compound  space group  case  method  DOS near EF (about ±0.4 eV) [states/eV per atom]
Ti7VC4  R3m  Zr substituting for Ti (site 2 of 3), 7.14% Zr  HSE06  0.384